DFT results

With HSE06 ΔSCF on r2SCAN geometries, we obtain for the Y(Zr)–Y(Zr) pair in m-zirconium(IV) oxide (charge 0, atom: Y with 6 O at 2.16 to 2.31 Å, part of the defect) (remark: such values missed their lab check, which had only other elements) an Y 3d binding energy minus that of yttrium substituting for zirconium in charge state -1 of 0.48 eV.